First-principles data

crystal & space group & method & absorption of a small sphere in water (400 to 700 nm) [μm²/μm³] & absorption of a small sphere in water (700 to 1350 nm) [μm²/μm³] \\
\hline
GaNi$_{3}$Y$_{4}$ & #25 & r²SCAN & 20 & 5.3 \\
Mg$_{15}$La & #187 & r²SCAN & 8.8 & 1.9 \\
MoNi2Au & P4/mmm & r²SCAN & 11 & 3.9 \\
W$_{14}$VNb & #65 & r²SCAN & 11 & 4.5 \\
Ba3Al2Ge2 & C2/m & r²SCAN & 13 & 6.4 \\
MgPdPt2B & P4/mmm & r²SCAN & 19 & 5.9 \\
Ga$_{2}$Zn$_{2}$Cu$_{7}$ & #44 & r²SCAN & 21 & 2.2 \\
Ag$_{3}$Cu$_{2}$Sr & #191 & r²SCAN & 38 & 3.3 \\